Calculated properties

[DFT (PBEsol)] Sc2AlN3 (Immm), +4.5% shear strain between [001] and [100]: lowest zone-center optical phonon frequency (negative if imaginary) = 115.9 1/cm
[DFT (PBE)] ordered GaP0.25As0.5Sb0.25 (Pm): lowest zone-center optical phonon frequency (negative if imaginary) = 46.94 1/cm